When CH₃C(O)CHO adsorbed on the Cu(111) surface is calculated with optB88-vdW//rev-vdW-DF2 (remark: the same calculation in rev-vdW-DF2 missed its lab check), the energy of adsorption (negative = exothermic) is -1.17 eV and the formation energy relative to CH₄(g), H₂O(g) and H₂(g) is 3.70 eV.
When atomic Cl adsorbed on Si-terminated C54-TiSi2(111) precovered with 8.8 Br per nm² (supercell area of 1.36 nm²) is calculated with RPBE//rev-vdW-DF2 (remark: the same calculation in rev-vdW-DF2 missed its lab check on clean surfaces; the surface itself rearranges; an adsorbed state may be short-lived; the layer has a lower arrangement that the search missed; the search may have missed a lower arrangement of the layer; may include a further rebuilding of the surface; the layer is metastable), the energy of adsorption (negative = exothermic) is -2.25 eV and the adsorption energy difference from the bare surface (positive if weaker) is 0.61 eV.
When N₂H₄ adsorbed on F-terminated Si(100)-(2×1) with one F per dimer atom (associative (non-dissociative) adsorption at 0.85 nm⁻²) is calculated with RPBE-D3//r²SCAN+rVV10 (remark: not checked against measurements), the adsorption energy, defined as E(adsorbate/surface) − E(surface) − E(free adsorbate) is -0.57 eV.
We ran r²SCAN+rVV10 on Hf(MeCp)2Me(OMe) adsorbed on Mo(110), with half a layer of O in threefold hollows (2×1) (associative (non-dissociative) adsorption at 0.55 nm⁻²) (remark: not checked against measurements; at best metastable, as a reacted form is lower in r2SCAN+rVV10) and found that its adsorption energy, defined as E(adsorbate/surface) − E(surface) − E(free adsorbate) is -1.67 eV.
We ran r²SCAN+rVV10//rev-vdW-DF2 on H₂* on I-precovered Rh(111), 6.0 I nm⁻² (supercell area of 1.01 nm²) (remark: the same calculation in rev-vdW-DF2 missed its lab check on clean surfaces; the slab's lower magnetic state isn't used) and found that its energy of adsorption (negative = exothermic) is -0.46 eV.
We ran ωB97M-V//r²SCAN+rVV10 on Zr(NMe2)4 adsorbed on α-cristobalite SiO2(101) with 2.4 OSiMe3 and 2.4 OH per nm² (coverage 0.61 per nm², intact) (remark: not checked against measurements; one of several forms of this termination) and found that its adsorption energy, defined as E(adsorbate/surface) − E(surface) − E(free adsorbate) is -0.97 eV.
When PH3 adsorbed on bare monoclinic ZrO2(-111) (coverage 0.75 per nm², intact) is calculated with ωB97M-V//r²SCAN+rVV10 (remark: not checked against measurements), the adsorption energy, defined as E(adsorbate/surface) − E(surface) − E(free adsorbate) is -0.71 eV.
We ran RPA@PBEsol//r²SCAN+rVV10 on AlMe3 adsorbed on fluorinated monoclinic HfO2(001), with 7.6 bridging F per nm² (associative (non-dissociative) adsorption at 0.95 nm⁻²) (remark: not checked against measurements; one of several forms of this termination; counts from the monomer, though the vapour can be largely dimers; the surface is metastable, as it has a lower form) and found that its adsorption energy, defined as E(adsorbate/surface) − E(surface) − E(free adsorbate) is -1.53 eV.
We ran rev-vdW-DF2 on cyclo[CH₂CH₂CH₂CHCH](ads) on Ru(101̄5) (remark: this method missed its lab check) and found that its energy of adsorption (negative = exothermic) is -1.97 eV and its E_form using CH₄ gas and H₂ gas as references is 2.84 eV.
When C₂H₆ on the pristine bixbyite In₂O₃ (111) surface (associative (non-dissociative) adsorption at 0.56 nm⁻²) is calculated with HSE06-D3//r²SCAN+rVV10, the adsorption energy, defined as E(adsorbate/surface) − E(surface) − E(free adsorbate) is -0.43 eV.
We ran ωB97M-V//r²SCAN+rVV10 on 1-methoxy-2-methyl-2-propanol adsorbed on hydroxylated α-Al2O3(0001), with 15.3 bridging OH per nm² (coverage 0.73 per nm², intact) (remark: not checked against measurements) and found that its adsorption energy, defined as E(adsorbate/surface) − E(surface) − E(free adsorbate) is -1.04 eV.
When H₂S on fluorinated anatase-phase TiO₂(101) with terminal and bridging F densities of 5.2 and 5.2 nm⁻² (associative (non-dissociative) adsorption at 0.86 nm⁻²) is calculated with RPBE-D3//r²SCAN+rVV10 (remark: not checked against measurements; the gap nearly closes, so it's sensitive to the cell and method), the adsorption energy, defined as E(adsorbate/surface) − E(surface) − E(free adsorbate) is -0.20 eV.